Calculated properties

r²SCAN run on Cl at the Σ3 (112)[1-10] symmetric tilt grain boundary in fcc Cu, substituting for Cu, 6.39 solute atoms per nm² (remark: the solute changed the boundary's structure) finished: shortest Cl-Cu distance = 2.33 Å, shortest Cl-Cl distance = 2.53 Å, Bader charge of the Cl solute = -0.49 e, expansion normal to the boundary, relative to the clean one = 0.59 Å
r2SCAN+rVV10//rev-vdW-DF2 run on N2 on F-precovered Mo(110) (10.7 F/nm²), A = 1.12 nm² (remark: the same calculation in rev-vdW-DF2 missed its lab check on clean surfaces; the layer rearranges into a higher form than its reference, and a lower one may exist; the layer has a lower arrangement that the search missed) finished: adsorption energy (negative if bound) = -1.22 eV, change in adsorption energy from the clean surface (positive if weaker) = 0.58 eV
ωB97M-V//ωB97X-D3(BJ) run on gaseous B(OH)2, name: dihydroxoboron finished: B 2s share of the extra electron's orbital in the relaxed anion = 38 %, B 2p share of the extra electron's orbital in the relaxed anion = 29 %, O 2p share of the extra electron's orbital in the relaxed anion = 13 %, share of the extra electron's orbital in the relaxed anion that lies outside the free atoms' occupied shells = 17 %, root-mean-square radius of the extra electron's orbital in the relaxed anion = 1.9 Å
CCSD(T)//ωB97X-D3(BJ) run on the gas-phase dissociative ionization e⁻ + TiHCl3 → TiCl3⁺ + H + 2 e⁻ (remark: not checked against measurements; some of this molecule's thresholds have a large triples correction) finished: thermochemical threshold energy at 0 K = 11.11 eV
GGA-PBEsol run on ZB GaN containing 25% erbium (cation basis), zero stress, one Ga36Er12N48 special quasirandom structure (SQS) (remark: not checked against measurements) finished: lattice constant a = 4.666 Å
PBE0-D3(BJ) run on gas-phase reaction CrO → Cr + O (remark: not checked against measurements) finished: bond dissociation enthalpy at 298 K = 401.0 kJ/mol, reaction entropy at 298 K and 1 bar = 97 J/(mol K)
PBE0-D3(BJ)//ωB97X-D3(BJ) run on the gas-phase dissociative ionization e⁻ + GaMe(NH2) → Ga(NH2) + CH3⁺ + 2 e⁻ (remark: not checked against measurements) finished: thermochemical threshold energy at 0 K = 11.14 eV
HSE06-D3//r2SCAN+rVV10 run on SiH4 adsorbed on amorphous Si3N4 with 4.3 NH2 and 4.3 NH per nm², coverage 0.86 per nm², intact (remark: not checked against measurements; one small patch, and a learned potential made the glass; the surface is metastable, as it has a lower form) finished: adsorption energy (negative if bound) = -0.48 eV
TASK on r2SCAN+rVV10 geometries run on shorted metal-ferroelectric-metal structure of Pca2_1 Hf0.5Zr0.5O2(001) with Mo(110) as top and bottom electrodes, 8 cation planes thick, ordered alloy, bcc Mo strained to fit the film, abrupt single-domain model, polarization counted from cubic fluorite, with Nb in place of all the outermost cations and 1/2 O added for each outermost cation at its top interface, polarized away from the top interface (remark: the same calculation in HSE06 missed its lab check) finished: electron barrier (interface that the polarization points away from) = 2.46 eV, electron barrier (interface that the polarization points toward) = 1.77 eV, hole barrier (interface that the polarization points away from) = 2.89 eV, hole barrier (interface that the polarization points toward) = 3.57 eV
ωB97M-V//ωB97X-D3(BJ) run on gas-phase dissociative electron attachment e⁻ + Ru(Me-amd) → Ru + Me-amd⁻, Me-amd: N,N'-dimethylacetamidinato (remark: not checked against measurements; a ground state's spin is unsure; an atom's spin-orbit lowering may be too small) finished: thermochemical threshold energy at 0 K = 1.29 eV
r2SCAN+rVV10 run on tetragonal (P42/nmc) Hf0.5Zr0.5O2 with Gd on 6.25% of the cation sites, Ge on 3.12% of the cation sites and compensating vacancies on 1.56% of the O sites, stress-free, one quasi-random Zr15Hf14Gd2GeO63 cell finished: volume per cation site = 33.45 Å³
r2SCAN-D4//ωB97X-D3(BJ) run on gaseous PdI2, name: palladium diiodide (remark: not checked against measurements; probably a little low, as the bonds to iodine come out too short) finished: vertical electron affinity = 2.40 eV, anion vertical detachment energy = 3.70 eV
ωB97M-V//ωB97X-D3(BJ) run on the gas-phase dissociation IrCp(N2)⁻ → IrCp⁻ + N2 (remark: not checked against measurements) finished: dissociation energy at 0 K = 1.42 eV
r²SCAN run on amorphous-phase In2O3, O atom (bonded to 3 In; 3.68 Å from the defect) at an O vacancy (charge 0; the missing O was bonded to 3 In; nearest metals In at 1.7 Å, In at 2.1 Å, In at 2.3 Å, In at 3.3 Å and In at 4.0 Å) (remark: such values missed their lab check; a learned potential made the glass; the structure isn't a minimum in HSE06; it may ionize in a larger cell) finished: quadrupole coupling C_Q of ¹⁷O = 4.95 MHz, field-gradient asymmetry η = 0.05
r2SCAN+rVV10 run on Ti-doped t-ZrO2 (P42/nmc, 6.25% Ti on cation sites), zero stress, one Zr30Ti2O64 special quasirandom structure (SQS) (remark: the cell is held, and may deform if free) finished: effective polar phonon frequency = 207 cm-1
harmonic transition-state theory on r2SCAN+rVV10//rev-vdW-DF2 run on the reaction CH3NCH* → CH2NCH* + H* on Si-terminated CoSi2(111) (remark: the same calculation in rev-vdW-DF2 missed its lab check on barriers) finished: log10 of the forward rate constant in s⁻¹ (200 °C) = -2.0, log10 of the forward rate constant in s⁻¹ (300 °C) = 0.4, log10 of the forward rate constant in s⁻¹ (400 °C) = 2.2, log10 of the backward rate constant in s⁻¹ (300 °C, per site at unit coverages) = 5.1
transition-state theory on r2SCAN+rVV10 run on bare TiN(100), bis(ethylcyclopentadienyl)ruthenium adsorbed on a full inhibitor layer of isopropanol (bound by iPrOH → C3H7O* + ½ H2; 5.0 per nm²), 1.78 nm² cell (remark: not checked against measurements; its electronic state is in doubt; with estimated vibrations) finished: log10 of the rate constant of molecular desorption in s⁻¹ (150 °C) = 12.7
r²SCAN run on H_i point defect near the interface of a-HfO2 on a-In3GaZn2O8, site in a-In3GaZn2O8 at 3.0 Å from interface no. 1, bound to 1 O in the +1 state and to 1 Ga plus 1 In in the -1 state (remark: one site in one model; shallow levels aren't counted) finished: stable charge across the gap of amorphous In3GaZn2O8 = 1 e
HSE06 (partly with r2SCAN force constants) + T-matrix and Boltzmann transport run on zinc-blende silicon carbide, oxygen-on-carbon substitution (OC), defect charge +1, spin moment 1 μ_B, 1×10²⁰ defects per cm³, phonon-electron scattering not included (remark: the same calculation in r2SCAN missed its lab check on dopants that give free carriers; leaves out scattering by the defect's spin or reorientation) finished: mean phonon-defect scattering rate from the mass change alone (2 THz) = 0.0013 ns⁻¹, mean phonon-defect scattering rate from the mass change alone (3 THz) = 0.0070 ns⁻¹, mean phonon-defect scattering rate from the mass change alone (4 THz) = 0.024 ns⁻¹, mean phonon-defect scattering rate from the mass change alone (6 THz) = 0.15 ns⁻¹, mean phonon-defect scattering rate from the mass change alone (8 THz) = 0.69 ns⁻¹, mean phonon-defect scattering rate from the mass change alone (12 THz) = 0.90 ns⁻¹
r²SCAN run on an interstitial O2 molecule in amorphous In-Zn oxide (In:Zn = 1:2), at a site beside a void where it rests at charge 0 as a triplet O2 molecule, with O bonded to no metal, and O bonded to Zn at 2.34 Å, Zn at 2.44 Å, Fermi level at the conduction band minimum, against O2 gas (remark: a learned potential made the glass; not checked against measurements, and a related check on crystals missed; without dispersion; one site in one model; includes a lasting rearrangement of the glass) finished: formation energy (charge 0) = 0.85 eV
r²SCAN run on Nb2C (P-3m1), r2SCAN structure (remark: the lattice has imaginary phonons at 295 K in one or more functionals) finished: product ρλ of resistivity and mean free path (constant mean free path, along a) = 26.4 ×10⁻¹⁶ Ω m², product ρλ of resistivity and mean free path (constant mean free path, along c) = 23.0 ×10⁻¹⁶ Ω m², product ρλ of resistivity and mean free path (constant mean free path, from the conductivity's mean over directions) = 25.2 ×10⁻¹⁶ Ω m²
r2SCAN+rVV10 run on a shorted capacitor of tetragonal (P4mm) BaTiO3 (001) between SrO-ended SrRuO3(001) electrodes, 17 cation planes thick, ending in TiO2, at -3% biaxial strain, cubic perovskite SrRuO3 strained to fit the film, abrupt single-domain model (remark: this method missed its lab check; sensitive to spin; carriers spilled into the film in r2SCAN+rVV10, so barriers and fields reflect a pinned band edge, not the interface; includes any change in the interface's bonding) finished: change in the electron barrier on polarization switching (pointing away from the electrode minus toward it) = 1.47 eV, change in the electron barrier on polarization switching (pointing away from the electrode minus toward it, scaled to a thick film) = 1.89 eV, effective screening length = 0.160 Å
HSE06 on r2SCAN geometries run on a-InGaZnO (In:Ga:Zn = 5:1:3), In atom (bonded to 5 O at 2.03 to 2.28 Å), quenched sample no. 3, free of defects (remark: such values missed their lab check, which had only other elements; a learned potential made the glass) finished: quadrupole coupling C_Q of ¹¹⁵In = 189 MHz
ωB97M-V//ωB97X-D3(BJ) run on the gas-phase dissociative ionization e⁻ + AlMe2(NH3) → AlMe2⁺ + NH3 + 2 e⁻ (remark: not checked against measurements) finished: thermochemical threshold energy at 0 K = 6.79 eV
GGA-PBEsol run on rock salt Ga0.75Sc0.25N with Lu on 12.5% of the cation sites, stress-free, one quasi-random Ga30Sc12Lu6N48 cell (remark: not checked against measurements) finished: lattice constant a = 4.368 Å
PW6B95-D3(BJ)//ωB97X-D3(BJ) run on AlF3···HCl precursor complex on the gas-phase protolysis pathway to AlClF2 + HF, multiplicity = 1 (remark: not checked against measurements) finished: enthalpy at 298 K relative to the separated reactants = -48.6 kJ/mol
DFT-LDA run on zinc-blende-type GaN alloyed with Ca and Hf at cation fractions of 25% and 25%, respectively, zero stress, one Ga24Ca12Hf12N48 special quasirandom structure (SQS) (remark: not checked against measurements) finished: lattice constant a = 4.739 Å
transition-state theory on rev-vdW-DF2//r2SCAN+rVV10 run on Si(100)-(2×1):H with one H per dimer atom, reaction Si-H* + Ru(tmm)(CO)3 → Si-Ru(CO)3(tmm·H)* (Ru(tmm)(CO)3 = tricarbonyl(trimethylenemethane)ruthenium) at a full inhibitor layer of butylphosphonic acid (bound by BuPO3H2 + H* → PC4H10O3* + H2; 5.1 per nm²), A = 1.18 nm², P = 10 Pa (remark: not checked against measurements; a surface atom is drawn up, over an unknown barrier; from a constrained structure, not a true saddle; its electronic state is in doubt; other bonds change too; the final products' energy is unknown; with estimated vibrations) finished: log10 of the net rate per site in s⁻¹, ignoring competing reactions (150 °C) = -63.8, log10 of the net rate per site in s⁻¹, ignoring competing reactions (250 °C) = -51.5, log10 of the net rate per site in s⁻¹, ignoring competing reactions (350 °C) = -43.1
B3LYP-D4/C-PCM with no outer waters run on [TiO(C2H4O2)(H2O)4]2+ in water, distorted octahedral, singlet, ligand bound by 1 carboxyl O, protonated at carboxyl O; ligand, in any protonation state: acetate finished: highest harmonic wavenumber = 3806 cm-1
DD-RSH-CAM run on GeAsSe (Pnna), interstitial Ru finished: distance from the Ru atom to its nearest neighbour, As (charge +3) = 2.31 Å, distance from the Ru atom to its nearest neighbour, As (charge +2) = 2.26 Å, distance from the Ru atom to its nearest neighbour, As (charge +1) = 2.28 Å, distance from the Ru atom to its nearest neighbour, As (charge 0) = 2.28 Å, distance from the Ru atom to its nearest neighbour, As (charge -1) = 2.26 Å, distance from the Ru atom to its nearest neighbour, Ge (charge -2) = 2.31 Å
harmonic transition-state theory on optB88-vdW//rev-vdW-DF2 run on fragmentation of Ru(0001)-bound BHOC(CF3)(CHC(CF3)(O)) into BH and hexafluoroacetylacetonate (hfac) adsorbates, hfac: hexafluoroacetylacetonate (remark: the same calculation in rev-vdW-DF2 missed its lab check on barriers) finished: log10 of the forward rate constant in s⁻¹ (200 °C) = 1.1, log10 of the forward rate constant in s⁻¹ (300 °C) = 3.1, log10 of the forward rate constant in s⁻¹ (400 °C) = 4.5, log10 of the backward rate constant in s⁻¹ (300 °C, per site at unit coverages) = 7.1
r2SCAN+rVV10 run on bare Pt(111), Mo atom (in ClMoO2; bonded to 2 O and Cl, and to 2 Pt of the surface) of the adsorbed product of the step MoO2Cl2 → MoO2Cl* + Cl*, coverage 0.94 per nm² (remark: the program warned about the relaxation's electronic state; the product may have lower forms) finished: shortest bond length Mo-O = 1.68 Å, longest bond length Mo-O = 1.77 Å, bond length Mo-Cl = 2.26 Å, shortest bond length Mo-Pt (to the surface) = 2.48 Å, longest bond length Mo-Pt (to the surface) = 3.17 Å, height above the adsorbate-free surface's top heavy atom = 2.3 Å